First-principles data

Q: What does HSE06 give for AlB₃Ga₂N₂P₄ (space group Cm) (remark: without LO-TO splitting)?
A: The top zone-centre optical mode is 943 cm⁻¹.

Q: What does HSE06 give for S₃Sb₄SeTe₄ (space group P1) (remark: doubtful: the cells may differ in a second way, such as a distortion that only some of them made, so their differences needn't come from the stated change)?
A: The V/N is 32.1 Å³/atom.

Task: estimate the OFR2 result for AlPSSe₃ (space group P1).
Answer: electron effective mass m* 0.64 m₀

Q: What does PBEsol give for AlAuBaGe₂ (space group I4mm)?
A: The bulk modulus K is 72 GPa.

Q: What does HSE06 give for Nb₂V (space group I4/mmm)?
A: The electronic DOS in a window of about ±0.2 eV centered on the Fermi energy is 1.265 states/eV per atom, the Fermi velocity averaged over the Fermi surface is 4.516 10⁵ m/s, the elastic modulus C11 is 259.1 GPa, the elastic modulus C12 is 139.4 GPa, the elastic modulus C13 is 151.2 GPa and the elastic modulus C33 is 232.2 GPa.

Task: estimate the HSE06 result for Ca₂HfSb₄V (space group P2/m) (in the Ca₂HfZrSb₄ lattice).
Answer: electronic DOS in a window of about ±0.2 eV centered on the Fermi energy 0.244 states/eV per atom, spin polarisation near the Fermi level 14.91 % and maximum local spin moment 2.229 μB

Task: estimate the PBEsol result for AlCaZn (space group C2/m).
Answer: E_form -0.30 eV atom⁻¹

Task: estimate the HSE06 result for Mo2TaVC2 (space group Cm) (on the lattice of Ti2TaVC2).
Answer: electronic DOS in a window of about ±0.2 eV centered on the Fermi energy 0.414 states/eV per atom

Task: estimate the BEEF-vdW result for Mo2IrSi3 (space group P4/mmm) (+3% biaxial strain in the (110) plane) (remark: without LO-TO splitting).
Answer: top zone-centre optical mode 342 cm⁻¹

Q: What does PET-MAD-S 1.6 (machine-learned potential) give for Cd₃S₆SeZn₄ (space group R3m)?
A: The bulk modulus K is 64 GPa.

Task: estimate the PET-OMat-S+D3(BJ) (machine-learned potential) result for SSb (space group P3̄m1).
Answer: minimum optical phonon frequency ω_min at the Γ point (imaginary modes negative) 20.61 cm⁻¹

Q: What does PBEsol give for cobalt monoboride (space group P6̄m2) (in the RuB lattice) (remark: without LO-TO splitting)?
A: The top zone-centre optical mode is 366 cm⁻¹.

Task: estimate the r2SCAN-L result for Hf₃Zr (space group P6̄m2).
Answer: V/N 22.6 Å³/atom

Q: What does PET-MAD-S 1.6 (machine-learned potential) give for Mo₄TaTiW₂ (space group P4/mmm)?
A: The Voigt–Reuss–Hill shear modulus is 87.70 GPa, the Young's modulus E in the Hill approximation is 228.2 GPa, the elastic modulus C11 is 304.5 GPa, the elastic modulus C12 is 144.9 GPa, the elastic modulus C13 is 124.1 GPa and the elastic modulus C33 is 327.1 GPa.

Q: What does r²SCAN give for InNbTiZn (space group P4mm)?
A: The calculated energy band gap is 0.00 eV.

Task: estimate the PBEsol result for ClCsKO₂ (space group Cm).
Answer: E_form -1.27 eV atom⁻¹